Simulation summary

IrPd3(100) (space group I4/mmm, no. 139), 3.9 Å thick / DFT (r2SCAN) / density of states within about 0.2 eV of the Fermi level 1.844 states/eV per atom
Ca5InSi2 (space group Fmmm, no. 69), neutral Si self-interstitial, 32-atom supercell, referenced to the pure elements / r2SCAN+SOC (remark: doubtful: it includes the strain energy of another functional's geometry) / formation energy 0.5 eV
Ta2Mn3Ni (space group P63/mmc, no. 194) / DFT (PBEsol) / elastic Debye temperature 437.1 K
Tb2O3 (space group P-3m1), (0001) surface, 5.8 Å film / SevenNet-0 (machine-learned potential) / surface energy 0.8 J/m2
NaLa2NbO6 (space group R3, no. 146), neutral missing La atom (site 2 of 2), periodic cell with 30 atoms / DD-r2SCANH / calculated gap between filled and empty levels 3.006 eV / net spin moment of the cell 3 μB / largest spin moment on one atom 0.730 μB
TiPt2Zn2(001) (space group C2/m, no. 12), 4.4 Å thick / DFT (LDA) (remark: doubtful: it includes the strain energy of another functional's geometry) / surface energy 2.1 J/m2
CaHf4S8 (space group R-3m, no. 166), Mo-for-Hf substitution (site 1 of 2), 1 out of 8 / DFT (r2SCAN) (remark: doubtful) / density of states within about 0.4 eV of the Fermi level 0.261 states/eV per atom / net spin moment of the cell 1.903 μB / largest spin moment on one atom 1.722 μB
Rb2SrSn2Se4(010) (space group C2/m, no. 12), 6.3 Å thick / r2SCAN+D3(BJ)-ATM / ionization potential 4.5 eV